Calculated properties

formula	symmetry	theory	computed smallest valence-to-conduction band gap at the same k-point [eV]
Al2InAsSb2	Cm	LDA	0.650